Computed values

Formula  Space group  System  Functional  Remark  Result
AgAlTe2  I-42d  -  MPB, on r²SCAN with the gap of HSE06  -  minimum waveguide pitch (two guides, λ = 1550 nm) 1394 nm
Cu₃PS₄  Pmn2₁  -  MPB, on r²SCAN with the gap of HSE06  -  minimum waveguide pitch (two guides, λ = 1550 nm) 1334 nm
ordered Cd₀.₈Zn₀.₂Te  I-4  -  MPB, on r²SCAN with the gap of HSE06  -  minimum waveguide pitch (two guides, λ = 1550 nm) 1411 nm
InS  R3m  gap: HSE06, wavelength: 1550, height: 310  an index that was given by hand  with an index that was given by hand  minimum waveguide pitch (two guides, λ = 1550 nm) 1077 nm; highest principal refractive index n_max (1550 nm) 3.28
chalcopyrite ZnSiAs2  I-42d  -  MPB, on r²SCAN with the gap of HSE06  -  minimum waveguide pitch (two guides, λ = 1550 nm) 1076 nm
CdAlSbTe  R3m  -  MPB, on r²SCAN with the gap of HSE06  -  minimum waveguide pitch (two guides, λ = 1550 nm) 1210 nm
Cd8TeS7  F-43m  -  MPB, on r²SCAN with the gap of HSE06  -  minimum waveguide pitch (two guides, λ = 1550 nm) 1771 nm
chalcopyrite CuAlTe₂  -  -  MPB, on r²SCAN with the gap of HSE06  -  minimum waveguide pitch (two guides, λ = 1550 nm) 1315 nm